{"formula": "CsLaCo2Ni2As4", "sg": "No. 115", "xc": "DFT-r2SCAN", "weighted surface energy γ̄ (Wulff shape) [J/m^2]": 0.56, "dominant facet family's share of the equilibrium crystal shape (ECS) area [%]": 43, "ECS flatness": 2.2, "equilibrium crystal shape (ECS) elongation": 1, "sphericity of the Wulff shape": 0.83, "formation energy of a 5-nanometer particle [eV/atom]": -0.509}
{"formula": "SrHfSe3 (strontium hafnium selenide)", "sg": "No. 62", "xc": "the study of doping limits (r²SCAN, against HSE06's band edges)", "VBM-referenced Fermi energy at the hole-doping limit [eV]": -0.73, "n-type Fermi-level limit below E_C [eV]": -0.64}
{"formula": "Sr3In4Se5", "sg": "No. 164", "xc": "r²SCAN+rVV10", "bulk modulus K [GPa]": 39}
{"formula": "Ni8Be8H", "sg": "No. 123", "xc": "DFT-r2SCAN", "V/N [Å³/atom]": 8.4}
{"formula": "Y2MgCd3As2Se4", "sg": "No. 8", "xc": "r²SCAN+rVV10", "V/N [Å³/atom]": 25.9}
{"formula": "K2Zn3H8", "sg": "No. 14", "xc": "DFT-HSE06", "calculated smallest valence-to-conduction band separation at the same k-point [eV]": 4.70}
{"formula": "BaOs4Al4", "sg": "No. 129", "xc": "DFT-r2SCAN", "enthalpy of formation [eV/atom]": -0.24}
{"formula": "LiMgPt2", "sg": "No. 225", "xc": "DFT-r2SCAN", "enthalpy of formation [eV/atom]": -0.73}
{"formula": "(010) TaW2Mo surface", "sg": "No. 12", "xc": "DFT-r2SCAN", "surface formation energy [J/m^2]": 3.26}
{"formula": "Mo3Ge2Si4", "sg": "No. 71", "xc": "DFT-r2SCAN", "G-modulus [GPa]": 180, "E-modulus [GPa]": 417}
{"formula": "(013) La2ZrO5 surface", "sg": "No. 62", "xc": "DFT-r2SCAN", "surface formation energy [J/m^2]": 0.96}
{"formula": "TiVO4", "sg": "P2/m", "xc": "r²SCAN+U", "G-modulus [GPa]": 58, "E-modulus [GPa]": 158}
{"formula": "Ca7Mn8Si17O48", "sg": "No. 1", "xc": "r²SCAN+U", "bulk modulus K [GPa]": 92}
{"formula": "Cu21W11Se4S40", "sg": "No. 1", "case": "V_Cu⁰ defect", "xc": "DFT-r2SCAN", "M_tot(with vacancy) − M_tot(pristine) [μB]": 0.00}
{"formula": "CaNi2Si2", "sg": "I4/mmm", "xc": "DFT-r2SCAN", "G-modulus [GPa]": 63, "E-modulus [GPa]": 159}
{"formula": "Ho5Th3Os2Al2", "sg": "No. 216", "xc": "DFT-r2SCAN", "remark": "4f moments left out; the magnetic order is undecided", "net magnetization [Bohr magnetons per atom]": 0.06}
{"formula": "(221) Ag2CdSiTe3Se surface", "sg": "No. 8", "xc": "r²SCAN+rVV10", "electron affinity (semilocal DFT) [eV]": 4.43, "ionisation potential from a semi-local functional [eV]": 5.21}
{"formula": "Ag3SiO4", "sg": "No. 161", "xc": "DFT-r2SCAN", "enthalpy of formation [eV/atom]": -1.20}
{"formula": "LiPb3SiSe4Br3", "sg": "No. 173", "case": "As_Se defect", "xc": "the study of a defect (r²SCAN, along one configuration coordinate)", "Huang–Rhys parameter S of the defect center": 16.7}
{"formula": "CaCoSc2SbI4", "sg": "No. 160", "case": "compare: mixture", "xc": "DFT (LDA)", "volume in the local-density approximation [Å³/atom]": 28.88, "energy of formation ΔE_f (DFT-LDA) [eV/atom]": -1.235}
{"formula": "Al3C4", "sg": "P63/mmc", "xc": "DFT-r2SCAN", "crystallographic density D_x [g/cm3]": 2.71, "energy relative to competing phases [meV/atom]": 288, "E_coh [eV/atom]": 5.77, "DOS(E_F) [per eV per atom]": 0.16}
{"formula": "LuBiO4", "sg": "No. 13", "xc": "DFT-HSE06", "calculated energy band gap [eV]": 2.01}
{"formula": "RbPd2", "sg": "No. 227", "xc": "DFT-PBEsol", "V/N [Å³/atom]": 20.4}
{"formula": "BiHgF8", "sg": "No. 2", "xc": "HSE06+D3", "calculated smallest valence-to-conduction band separation at the same k-point [eV]": 2.70, "calculated band-gap energy (incl. SOC) [eV]": 2.70, "crystallographic density D_x [g/cm3]": 5.81, "energy relative to competing phases [meV/atom]": 57}